According to r2SCAN+rVV10 shifted to the HSE06 gap, lithium iodide (LiI) [Fm-3m] has a direct absorption edge (α = 10 μm⁻¹) of 5.77 eV, an α_direct at λ = 589 nm of 0.00 per μm and an ideal solar cell efficiency for a 0.5 μm thick absorber with direct absorption only of 0.0 %. At the r2SCAN shifted to the HSE06 gap with spin–orbit coupling level, Cl8Pb3Ra [Pm-3m] shows a direct absorption edge (α = 10 μm⁻¹) of 4.47 eV, an α_direct at λ = 589 nm of 0.00 per μm and an ideal solar cell efficiency for a 0.5 μm thick absorber with direct absorption only of 0.0 %. At the r2SCAN+rVV10 shifted to the HSE06 gap level, At6NaRb2Sc [Fm-3m] shows a direct absorption edge (α = 10 μm⁻¹) of 3.34 eV, an α_direct at λ = 589 nm of 0.00 per μm and an ideal solar cell efficiency for a 0.5 μm thick absorber with direct absorption only of 4.2 %. At the r2SCAN+rVV10 shifted to the HSE06 gap level, Cl6Fr2NaTl [Fm-3m] shows a direct absorption edge (α = 10 μm⁻¹) of 4.17 eV, an α_direct at λ = 589 nm of 0.00 per μm and an ideal solar cell efficiency for a 0.5 μm thick absorber with direct absorption only of 1.7 %.